Calculated properties

Q: What does RPBE + harmonic transition-state theory on rescaled rev-vdW-DF2 geometries and vibrations give for inward hopping of H at the Al termination of Al3Ti(110) (most weakly bound H of a 10.0 atoms/nm² adlayer (7 per cell), others left on the surface, from its most stable surface site to the most stable site up to 2.15 Å deep, no tunneling) (remark: not checked against measurements)?
A: The log₁₀ k (T = 200 °C, k in s⁻¹) is 7.9, the log₁₀ k (T = 300 °C, k in s⁻¹) is 8.8 and the log₁₀ k (T = 400 °C, k in s⁻¹) is 9.4.